Computed values

| crystal | case | method | remark | stable charge with the Fermi level at the VBM of orthorhombic HfO2 [e] | stable charge with the Fermi level at the CBM of orthorhombic HfO2 [e] |
|---|---|---|---|---|---|
| near-interface H interstitial in the o-HfO2(100)/a-SiO2 stack | d = 1.5 Å from interface 2 into a-SiO2, bonding: 1 O (q = +1), 1 Hf + 1 Si (q = -1) | r²SCAN | one site in one model; shallow levels aren't counted; its depth differs with its charge | 1 | -1 |